| compound | space group | theory | theoretical band gap Eg [eV] |
|---|---|---|---|
| Sr2SeI2 | P-3m1 | DD-r²SCANH | 4.69 |
| ReMo2PtTe8 | P2/m | rev-vdW-DF2 | 0.00 |